Calculated properties

DFT (LDA) predicts that Co substituting for Ni in tetragonal LaNiSi (I4₁md) (1 in every 10, with -1.5% equibiaxial strain parallel to (001) in the ordered crystal's frame) has a density of states within about 0.4 eV of the Fermi level of 0.803 states/eV per atom.
DFT-PBE predicts that SnSiGe2 (R3m) has a density of states within about 0.4 eV of the Fermi level of 0.078 states/eV per atom.